Calculated properties

Be2Ge2Sb3P (space group C2) by evGW0 -> theoretical bandgap 0.70 eV